DFT results

wolframite InNbO4(110) deposited on cubic LiCl(100), lattice match 2 by r2SCAN+rVV10 -> ideal work of separation 0.686 J m-2, shortest nearest-neighbor distance across the interface 1.88 Å, interface dipole -0.717 eV
hexagonal Ti2AlC(0001) deposited on cubic InSb(111)A by r2SCAN+rVV10 (remark: this method failed a lab check: work of separation) -> ideal work of separation 3.09 J m-2
Fm-3m Al(110) on P4/mbm Mo3B2(201), fit 4 by r2SCAN+rVV10 -> ideal work of separation 3.15 J m-2, shortest nearest-neighbor distance across the interface 2.13 Å, Φ(Al) − Φ(Mo3B2) -0.504 eV
hexagonal V2AlC(10-10) deposited on rhombohedral CaGa2As2(11-20) by r2SCAN+rVV10 (remark: this method failed a lab check: work of separation) -> ideal work of separation 1.30 J m-2